Simulation summary

Pd5CdSb (P4/mmm) (with the lattice vectors of Pd5InSb) was studied in revTPSS, where its calculated energy gap equals 0.00 eV.
Ta2Pt (I4/mmm) was studied in DFT (LDA), where its calculated energy gap equals 0.00 eV.
Within HSE06+D3, α-KrF2 (I4/mmm) (at 1 GPa) is found to have a calculated energy gap of 5.31 eV.
MnPt3O8 (R-3m) was studied in DFT-HSE06, where its calculated energy gap equals 2.56 eV.
YCo2Si2 (I4/mmm) (at 10 GPa) was studied in DFT-HSE06, where its calculated energy gap equals 0.00 eV.
Within vdW-DF2, NbN (Fm-3m) (at 1.5 GPa) is found to have a calculated energy gap of 0.00 eV. Experiment gives NbN (δ, cubic, Fm-3m) at ambient pressure a band gap of 0 eV (a metal, no gap).
Within HSE06+D3(BJ), W3S2Se2Te2 (P3m1) (P3m1 ordering, 4% unlike pairs) is found to have a calculated energy gap of 0.51 eV.
C4H3IN2 (Pnma) was studied in HSE06+D3(BJ) (remark: doubtful: the cells may differ in a second way, such as a distortion that only some of them made, so their differences needn't come from the stated change), where its calculated energy gap equals 3.87 eV.
CdGaAlSe3Te (P1) was studied in DFT (LDA), where its calculated energy gap equals 1.39 eV.
RhCo6Pt (P-6m2) was studied in LAK, where its calculated energy gap equals 0.00 eV.
Within rev-vdW-DF2, ScICl (P1) (ε_biax = +0.75% in the (001) plane) is found to have a calculated energy gap of 0.00 eV.
Within DFT-HSE06, LiAgAlInS4 (I-4) is found to have a calculated energy gap of 3.01 eV.